DFT results

SrCaN in P2/m, No. 10, 1/1 superlattice by r²SCAN => mean distance from Ca to its 3 nearest neighbours 2.443 Å, mean distance from Sr to its 3 nearest neighbours 2.589 Å